formula, space group, case, method, remark, log10 of the vacancies per host atom needed to trap half of the B (100 °C), log10 of the vacancies per host atom needed to trap half of the B (400 °C), log10 of the vacancies per host atom needed to trap half of the B (800 °C)
Mo3Al, Pm-3n, one B atom captured by the Al monovacancy, r²SCAN, not checked against measurements, -60.8, -33.9, -21.5